Calculated properties

We ran r2SCAN on Se3 Ta2 (space group P2₁/m) (-1% (010) biaxial strain) and found that its longest Se–neighbour distance in the first coordination sphere is 3.015 angstrom and its out-of-plane strain ε_⊥ for the (010) orientation is 0.734 %.

When Al2 S1 Se2 (space group Cc) (-2% (010) biaxial strain) is calculated with r2SCAN, the longest Se–neighbour distance in the first coordination sphere is 2.432 angstrom and the out-of-plane strain ε_⊥ for the (010) orientation is 1.193 %.

We ran rVV10 on Se1 Sn1 (space group Fmm2) (P = 4 GPa) and found that its longest Se–neighbour distance in the first coordination sphere is 2.972 angstrom and its relative change in volume ΔV/V_0 is -10.04 %.

We ran HSE06 on CdZn3Se2Te2 (space group Pm) (-2.4% biaxial strain in the (010) plane) and found that its longest Se–neighbour distance in the first coordination sphere is 2.644 angstrom and its out-of-plane strain ε_⊥ for the (010) orientation is 1.978 %.

We ran r2SCAN on Cu2InGaSe2S2 (space group Fmm2) and found that its longest Se–neighbour distance in the first coordination sphere is 2.590 angstrom.

We ran HSE06+D3 on B1 Cl1 Se1 (space group Amm2) (+1% [010] uniaxial strain) and found that its longest Se–neighbour distance in the first coordination sphere is 1.961 angstrom and its average transverse strain is -0.044 %.

When Hf3 Se4 Te2 (space group C2/m) (-4.5% (100) biaxial strain) is calculated with r²SCAN+D3(BJ), the longest Se–neighbour distance in the first coordination sphere is 2.680 angstrom and the out-of-plane strain ε_⊥ for the (100) orientation is 6.955 %.

When orthorhombic GeSe (-0.5% (001) biaxial strain) is calculated with r²SCAN+rVV10, the longest Se–neighbour distance in the first coordination sphere is 2.560 angstrom and the out-of-plane strain ε_⊥ for the (001) orientation is 0.625 %.

When In1 Li1 S1 Se1 (space group I2₁2₁2₁) is calculated with r2SCAN, the longest Se–neighbour distance in the first coordination sphere is 2.584 angstrom.

When CdHgSeTe (space group Pm) (+0.8% uniaxial strain along [001]) is calculated with r2SCAN, the longest Se–neighbour distance in the first coordination sphere is 2.735 angstrom and the average transverse strain is -0.285 %.

When K2 Se3 Sn1 (space group P-1) (-1% (001) biaxial strain) is calculated with r2SCAN, the longest Se–neighbour distance in the first coordination sphere is 2.623 angstrom and the out-of-plane strain ε_⊥ for the (001) orientation is 0.907 %.

We ran r²SCAN+D3(BJ) on Pt1 S1 Se1 (space group C2/m) (-1.2% (100) biaxial strain) and found that its longest Se–neighbour distance in the first coordination sphere is 2.501 angstrom and its out-of-plane strain ε_⊥ for the (100) orientation is 1.057 %.

When Mg1 S3 Se1 Zn3 (space group Amm2) is calculated with r2SCAN, the longest Se–neighbour distance in the first coordination sphere is 2.459 angstrom.

We ran r2SCAN on Ag2 Cd1 Ge1 Se1 Te3 (space group Cm) (+2% [100] uniaxial strain) and found that its longest Se–neighbour distance in the first coordination sphere is 2.761 angstrom and its average transverse strain is -0.707 %.

When Pb5Se3Te2 (space group Immm) (at 4 GPa) is calculated with r2SCAN, the longest Se–neighbour distance in the first coordination sphere is 3.107 angstrom and the relative change in volume ΔV/V_0 is -7.038 %.

We ran r2SCAN on Ag2 Ge1 Hg1 Se2 Te2 (space group Fmm2) (-3% [100] uniaxial strain) and found that its longest Se–neighbour distance in the first coordination sphere is 2.773 angstrom and its average transverse strain is 1.037 %.